We ran DFT (r2SCAN) on the monoclinic SrRuO₃ (100) surface (P2₁/m) (O termination above Sr) and found that its energy of occupied surface states above the valence band maximum is 0.29 eV, its lowest empty surface level below the bottom of the conduction band is 0.10 eV and its mean tensile surface stress (τ11 + τ22)/2 is 0.7 N/m. We ran DFT (r2SCAN) on the (100) surface of Bi6Cr2O15 (Ccc2) (ending in half a plane of O over O and O) and found that its energy of occupied surface states above the valence band maximum is 0.50 eV and its mean tensile surface stress (τ11 + τ22)/2 is 0.4 N/m. When the (101) surface of Ca3InP3 (Pnma) (ending in Ca over Ca, P and P) is calculated with DFT (r2SCAN), the energy of occupied surface states above the valence band maximum is 0.37 eV, the lowest empty surface level below the bottom of the conduction band is 0.53 eV and the mean tensile surface stress (τ11 + τ22)/2 is 0.4 N/m. When the cubic double perovskite Sr₂GaSbO₆ (110) surface (half a layer of O termination above Sr₂GaSbO₂) is calculated with DFT (r2SCAN), the energy of occupied surface states above the valence band maximum is 0.61 eV and the mean tensile surface stress (τ11 + τ22)/2 is 0.7 N/m. We ran r2SCAN+U on the monoclinic TiVO₄ (001) surface (C2/m) (O termination above VO) and found that its energy of occupied surface states above the valence band maximum is 0.46 eV and its mean tensile surface stress (τ11 + τ22)/2 is 0.9 N/m. We ran DFT (r2SCAN) on the (11-20) surface of AlPO4-31 (R-3) (ending in O over AlPO) and found that its energy of occupied surface states above the valence band maximum is 0.18 eV and its mean tensile surface stress (τ11 + τ22)/2 is -0.1 N/m. When the (111̄) surface of monoclinic Y₂O₂(O₂) (C2/m) (O termination above O and Y) is calculated with DFT (r2SCAN), the energy of occupied surface states above the valence band maximum is 0.52 eV and the mean tensile surface stress (τ11 + τ22)/2 is 1.8 N/m. We ran DFT (r2SCAN) on the cubic (NH₄)₂NaInF₆ (110) surface (Fm3̄m) (2 F termination above 2 H) and found that its energy of occupied surface states above the valence band maximum is 0.66 eV and its mean tensile surface stress (τ11 + τ22)/2 is -0.2 N/m. We ran r2SCAN+rVV10 on the orthorhombic C₂H₃ClCuN (001) surface (Pnma) (CuH termination above N) and found that its energy of occupied surface states above the valence band maximum is 0.25 eV and its mean tensile surface stress (τ11 + τ22)/2 is 0.0 N/m. When the triclinic In₂Cr₃F₈ (121) surface (P1̄) (4 F termination above InCr) is calculated with r2SCAN+U+rVV10, the energy of occupied surface states above the valence band maximum is 0.11 eV and the mean tensile surface stress (τ11 + τ22)/2 is 0.1 N/m. When the fresnoite-type Rb₂V₃O₈ (100) surface (O termination above Rb) is calculated with r2SCAN+U, the energy of occupied surface states above the valence band maximum is 0.22 eV and the mean tensile surface stress (τ11 + τ22)/2 is 0.9 N/m. We ran r2SCAN+U on the tetragonal TaVO₄ (110) surface (I4₁md) (2 O termination above TaV) and found that its energy of occupied surface states above the valence band maximum is 0.24 eV and its mean tensile surface stress (τ11 + τ22)/2 is 0.7 N/m. We ran DFT (r2SCAN) on the triclinic Y₄Zr₃O₁₂ (011̄) surface (P1̄) (O termination above O, O, O and O) and found that its energy of occupied surface states above the valence band maximum is 0.34 eV, its lowest empty surface level below the bottom of the conduction band is 0.25 eV and its mean tensile surface stress (τ11 + τ22)/2 is 2.5 N/m. When the triclinic Ba₂V₂O₇ (010) surface (P1̄) (O termination above O, O, O and BaO) is calculated with DFT (r2SCAN), the energy of occupied surface states above the valence band maximum is 0.41 eV and the mean tensile surface stress (τ11 + τ22)/2 is 0.5 N/m. We ran r2SCAN+U on the orthorhombic NiSO₄ (110) surface (Cmcm) (O termination above S and 2 O) and found that its energy of occupied surface states above the valence band maximum is 0.93 eV, its lowest empty surface level below the bottom of the conduction band is 0.24 eV and its mean tensile surface stress (τ11 + τ22)/2 is 0.6 N/m. We ran DFT (r2SCAN) on the (001) surface of scottyite (BaCu₂Si₂O₇) (2 O termination above 2 Cu) and found that its energy of occupied surface states above the valence band maximum is 0.22 eV, its lowest empty surface level below the bottom of the conduction band is 0.45 eV and its mean tensile surface stress (τ11 + τ22)/2 is -0.7 N/m. When the rhombohedral CrMoF₆ (011̄2) surface (R3̄) (F termination above 2 F) is calculated with r2SCAN+U, the energy of occupied surface states above the valence band maximum is 0.17 eV and the mean tensile surface stress (τ11 + τ22)/2 is 0.4 N/m. We ran DFT (r2SCAN) on the cubic MgO (110) surface (Fm3̄m) (half a layer of MgO termination above MgO) and found that its energy of occupied surface states above the valence band maximum is 0.13 eV, its lowest empty surface level below the bottom of the conduction band is 1.67 eV and its mean tensile surface stress (τ11 + τ22)/2 is 1.1 N/m. When the cubic Cs₂KFeF₆ (110) surface (Fm3̄m) (2 F termination above Cs₂KFeF₂) is calculated with r2SCAN+U, the energy of occupied surface states above the valence band maximum is 0.61 eV and the mean tensile surface stress (τ11 + τ22)/2 is 0.1 N/m. We ran DFT (r2SCAN) on the monoclinic Sr₂PtSbO₆ (201̄) surface (C2/m) (half a layer of O termination above half a layer of Sb, half a layer of O and Sr) and found that its energy of occupied surface states above the valence band maximum is 0.33 eV and its mean tensile surface stress (τ11 + τ22)/2 is 0.0 N/m. When the (10-11) surface of ZnTe (P6422) (ending in half a plane of Zn over Zn and Te) is calculated with r2SCAN+rVV10, the energy of occupied surface states above the valence band maximum is 0.13 eV and the mean tensile surface stress (τ11 + τ22)/2 is 0.1 N/m. When the hexagonal La₃NiAlS₇ (101̄0) surface (P6₃) (half a layer of Ni termination above S) is calculated with DFT (r2SCAN), the energy of occupied surface states above the valence band maximum is 0.16 eV, the lowest empty surface level below the bottom of the conduction band is 0.55 eV and the mean tensile surface stress (τ11 + τ22)/2 is -0.1 N/m. We ran DFT (r2SCAN) on the hexagonal ScGaO₃ (112̄0) surface (P6₃cm) (Ga₃O₅ termination above O) and found that its energy of occupied surface states above the valence band maximum is 0.18 eV and its mean tensile surface stress (τ11 + τ22)/2 is 2.1 N/m. We ran DFT (r2SCAN) on the (101) surface of CrN (Immm) (ending in N over Cr) and found that its energy of occupied surface states above the valence band maximum is 0.30 eV and its mean tensile surface stress (τ11 + τ22)/2 is 0.4 N/m.